monoclinic Na3La3S3Te2Se (Cm) / SevenNet-0 (machine-learned potential) / B0: 30 GPa